HSE06 run on Na2CuH3 (Cmce), H vacancy, site 8f at 0 0.16 0.95 (remark: further charges may be stable) finished: transition level ε(+/0) measured from the VBM = 1.74 eV, transition level ε(+/0) measured down from the CBM = 1.91 eV, transition level ε(0/-) measured from the VBM = 2.55 eV, transition level ε(0/-) measured down from the CBM = 1.09 eV
r2SCAN+rVV10 with HSE06 band edges run on ordered Mg₀.₅Zn₀.₅Se (Pmc2₁, orthorhombic), vanadium-on-magnesium substitution finished: transition level ε(+/0) measured from the VBM = 1.72 eV, transition level ε(+/0) measured down from the CBM = 1.28 eV
DD-RSH-CAM run on Ba2CaMoO6 (Fm-3m), O vacancy (remark: further charges may be stable; The perfect crystal gains by a distortion that a defect or a carrier set off in another calculation, so it is probably unstable at 0 K, and these numbers are for the undistorted form) finished: transition level ε(2+/+) measured from the VBM = 3.60 eV, transition level ε(2+/+) measured down from the CBM = 0.96 eV
HSE06 run on potassium disilicate (K₂Si₂O₅) (Cc, monoclinic), V_O, position 4a, x/a = 0.4, y/b = 0.08, z/c = 0.22 (remark: further charges may be stable) finished: transition level ε(2+/0) measured from the VBM = 3.07 eV, transition level ε(2+/0) measured down from the CBM = 3.10 eV
HSE06 run on alpha-alumina, Zn_Al–C_Al pair (remark: C_Al–Zn_Al(-3) has rearranged away from the named sites; the host may rearrange around C_Al–Zn_Al(-3); C_Al–Zn_Al(-6) has rearranged away from the named sites; the host may rearrange around C_Al–Zn_Al(-6); C_Al–Zn_Al(-6) may not be converged) finished: transition level ε(3-/6-) measured from the VBM = 6.69 eV, transition level ε(3-/6-) measured down from the CBM = 1.42 eV
HSE06 run on Bi₄V₂O₁₁ (P1̄, triclinic), Vac_V finished: transition level ε(+/0) measured from the VBM = 0.52 eV, transition level ε(+/0) measured down from the CBM = 2.78 eV, transition level ε(0/-) measured from the VBM = 1.34 eV, transition level ε(0/-) measured down from the CBM = 1.96 eV, transition level ε(-/2-) measured from the VBM = 1.75 eV, transition level ε(-/2-) measured down from the CBM = 1.55 eV
r2SCAN+rVV10 with HSE06 band edges run on ordered CdSnSb₀.₅P₁.₅ (C2, monoclinic), O_Sb finished: transition level ε(+/-) measured from the VBM = 0.60 eV, transition level ε(+/-) measured down from the CBM = 0.21 eV
DD-RSH-CAM run on tetragonal Sr₂ZnMoO₆, V_Mo finished: transition level ε(4+/3+) measured from the VBM = 0.72 eV, transition level ε(4+/3+) measured down from the CBM = 3.98 eV, transition level ε(2-/6-) measured from the VBM = 3.20 eV, transition level ε(2-/6-) measured down from the CBM = 1.49 eV
HSE06 run on Cu₄SnP₁₀ (R3m, rhombohedral), Se_P, site multiplicity 9, Wyckoff letter b, coordinates 0.16, 0.84, 0.83 finished: transition level ε(+/0) measured from the VBM = 1.03 eV, transition level ε(+/0) measured down from the CBM = 0.01 eV
DD-RSH-CAM run on BaZnF4 (Cmc21), interstitial Zn (remark: further charges may be stable) finished: transition level ε(2+/0) measured from the VBM = 8.38 eV, transition level ε(2+/0) measured down from the CBM = 2.81 eV
HSE06 run on ordered Mg₀.₅Hg₀.₅SnAs₂ (I4̄, tetragonal), Al_Sn, site multiplicity 2, Wyckoff letter b, coordinates 0, 0, 0.5 finished: transition level ε(0/-) measured from the VBM = 0.01 eV, transition level ε(0/-) measured down from the CBM = 0.44 eV
r2SCAN with HSE06 band edges run on ordered Hf₀.₅Zr₀.₅O₂ (Cmmm, orthorhombic), F_O, Wyckoff position 4g (0.3, 0, 0) (remark: further charges may be stable) finished: transition level ε(+/0) measured from the VBM = 4.66 eV, transition level ε(+/0) measured down from the CBM = 0.63 eV
r2SCAN with HSE06 band edges run on La2Si2O7 (C2/m), Zr on La's site (remark: further charges may be stable) finished: transition level ε(+/0) measured from the VBM = 5.22 eV, transition level ε(+/0) measured down from the CBM = 1.01 eV
HSE06 run on silicon diselenide (SiSe₂) (I4̄2d, tetragonal), Si_Se finished: transition level ε(-/2-) measured from the VBM = 3.08 eV, transition level ε(-/2-) measured down from the CBM = 0.19 eV
HSE06 run on ordered SiSe₀.₅S₁.₅ (Cm, monoclinic), F_S, position 2a, x/a = 0.12, y/b = 0, z/c = 0.91 finished: transition level ε(+/0) measured from the VBM = 1.41 eV, transition level ε(+/0) measured down from the CBM = 2.08 eV, transition level ε(0/-) measured from the VBM = 2.39 eV, transition level ε(0/-) measured down from the CBM = 1.10 eV
HSE06 run on LiHo₃Ge₂O₈F₂ (C2/c, monoclinic), V_O, Wyckoff site 8f, x = 0.23, y = 0.41, z = 0.67 (remark: further charges may be stable; 4f levels left out) finished: transition level ε(2+/0) measured from the VBM = 2.95 eV, transition level ε(2+/0) measured down from the CBM = 3.23 eV
r2SCAN+rVV10 with HSE06 band edges run on Sr₂GaSiP (P2₁/m, monoclinic), Si_P (remark: further charges may be stable) finished: transition level ε(+/0) measured from the VBM = 0.21 eV, transition level ε(+/0) measured down from the CBM = 0.23 eV
r2SCAN with HSE06 band edges run on CuAu-ordered copper indium sulfide (P4̄m2, tetragonal), Sn_In finished: transition level ε(+/0) measured from the VBM = 1.10 eV, transition level ε(+/0) measured down from the CBM = 0.02 eV
r2SCAN with HSE06 band edges run on ordered Sr₀.₇₅Ca₀.₂₅O (Cmmm, orthorhombic), vanadium-on-calcium substitution finished: transition level ε(3+/2+) measured from the VBM = 1.79 eV, transition level ε(3+/2+) measured down from the CBM = 3.02 eV, transition level ε(2+/+) measured from the VBM = 2.51 eV, transition level ε(2+/+) measured down from the CBM = 2.30 eV, transition level ε(+/0) measured from the VBM = 2.99 eV, transition level ε(+/0) measured down from the CBM = 1.82 eV
r2SCAN with HSE06 band edges run on alpha-lithium orthoborate, V_Li, at (0.22, 0.02, 0.89) on a 4e lattice site (remark: further charges may be stable) finished: transition level ε(0/-) measured from the VBM = 1.75 eV, transition level ε(0/-) measured down from the CBM = 5.52 eV
r2SCAN run on baddeleyite (zirconia), C_O (remark: the host may rearrange around C_O(+4)) finished: transition level ε(4+/3+) measured from the VBM = 1.79 eV
HSE06 run on YBiSe₃ (P2₁/m, monoclinic), V_Bi finished: transition level ε(+/-) measured from the VBM = 0.74 eV, transition level ε(+/-) measured down from the CBM = 1.18 eV, transition level ε(-/3-) measured from the VBM = 1.01 eV, transition level ε(-/3-) measured down from the CBM = 0.91 eV
HSE06 run on hexagonal gallium nitride, Li_Ga finished: transition level ε(-/2-) measured from the VBM = 1.14 eV, transition level ε(-/2-) measured down from the CBM = 2.06 eV
HSE06 run on BaGeSiS₄ (P2₁/m, monoclinic), N_S, 4f position, fractional coordinates 0.29, 0.5, 0.59 finished: transition level ε(+/-) measured from the VBM = 1.17 eV, transition level ε(+/-) measured down from the CBM = 2.23 eV